With LC-ωPBE + transition-state theory with a kT/h prefactor, we obtain for Si dangling bond back-bonded to two Si and one O near the SiO2/Si(001) interface (1.2 Å into the Si from interface 1, total charge 0, reaction: Si• + H2S → Si-SH + H) (remark: one path at one site in one model; the bonds that change differ from those named; the released atom ends up bonded, not free; not checked against measurements) a log10(k_rev/s⁻¹) with zero-point energy correction at 125 °C of -3.9 and a log10(k_rev/s⁻¹) with zero-point energy correction at 400 °C of 3.2. Calculations on the Mo_Y defect in YAG (Y3Al5O12) (Ia-3d) with G0W0@r2SCAN + r2SCAN relaxation energies (remark: less sure for a partly filled d or f shell; an unsure finite-size correction; the host's gap may be too narrow; not converged with the cell's size; not checked against measurements) yield a charge-state transition level (3+/2+) referenced to the VBM of 1.09 eV. With TASK on r2SCAN geometries, we obtain for the (10-10) inversion domain boundary with the IDB* structure in InP (P63mc) (repeated every 29 Å) (remark: not checked against measurements) a theoretical reference band gap, defect-free bulk of 1.904 eV. Calculations on the gas-phase reaction CaCp2 + H2O → CaCp(OH) + CpH with r2SCAN-D4//PBE0-D3(BJ) (remark: not checked against measurements) yield a ΔH_rxn at 298 K of 63.0 kJ mol⁻¹. With ωB97X-D3(BJ), we obtain for gaseous HfCl4(PMe3) (name: tetrachloro(trimethylphosphine)hafnium) an E_ZPE of 3.279 eV. With DD-PBE0, we obtain for hydrogen interstitial (H_i) in amorphous Ga-Zn oxide with Ga:Zn = 2:1 (remark: a learned potential made the glass; the activation energy is too high, to judge by measurements) a standard deviation over samples of the long-range migration barrier from the deepest site, charge +1 of 0.13 eV. Calculations on the etch step (*N)2(*NH)Si(NH2) + H2O(g) → (*N)2(*NH)Si(OH) + NH3(g) (H2O replacing NH2) on β-Si3N4(0001) passivated by 6.0 NH2 and 6.0 NH per nm² (1.50 nm² cell) with transition-state theory on HSE06-D3(BJ)//r2SCAN+rVV10 (remark: r2SCAN+rVV10 missed its lab check on barriers) yield a log10 of the reaction rate per free site (s⁻¹) from the gas at 1 Torr and 25 °C of -19.8, a log10 of the reaction rate per free site (s⁻¹) from the gas at 1 Torr and 250 °C of -10.6, a log10 of the reaction rate per free site (s⁻¹) from the gas at 1 Torr and 600 °C of -5.6, a log10 of the rate constant (s⁻¹) from the adsorbed state at 25 °C of -15.5, a log10 of the rate constant (s⁻¹) from the adsorbed state at 250 °C of -3.9 and a log10 of the rate constant (s⁻¹) from the adsorbed state at 600 °C of 2.3. Calculations on SiH3Cl on H-covered Ru(0001) (θ_H = 1 ML, fcc hollows) (coverage 0.99 per nm², intact) with r2SCAN+rVV10 (remark: not checked against measurements) yield an electronic adsorption energy ΔE_ads, exothermic negative of -0.31 eV. With PBEsol ΔSCF on r2SCAN+rVV10 geometries, we obtain for a Cl atom (bonded to Si of the surface; one of 2 alike) of intact adsorbed InCl3 on adsorbate-free Si(100) with buckled Si-Si dimers in a p(2×2) arrangement (coverage 0.85 per nm²) (remark: its lab check passed, but had no case like this; partly dissociated, with a bond stretched by over 18%; at best metastable, as a reacted form is lower) a Cl 2p3/2 BE (vs. E_vac of the adsorbate-free surface, one-point calibration to experiment) of 204.06 eV. With rev-vdW-DF2 with HSE06 band edges, we obtain for the Hf_Cd defect in zinc-blende CdS (with the pure elements as reservoirs) (remark: not checked against measurements) a defect formation enthalpy with the Fermi energy at midgap of -2.02 eV and a ground-state defect charge for E_F − E_V = E_g/2 of 2 e. Calculations on GeCl4 adsorbed on the clean Ir(111) surface (coverage 0.98 per nm², reacted: split into GeCl3 (on Ir) and Cl (on Ir), 1 Ge-Cl bond opened) with rev-vdW-DF2 (remark: the same calculation in r2SCAN+rVV10 missed its lab check; other products may be lower) yield an E_ads for reactive adsorption from the gas phase (negative if exothermic) of -2.53 eV. Calculations on CO2 on Co(0001) with RPBE//rev-vdW-DF2 (remark: the same calculation in rev-vdW-DF2 missed its lab check) yield an adsorbate binding energy (negative = attractive) of 0.07 eV and a formation energy (gas-phase references: H2O, CH4, H2) of 2.09 eV.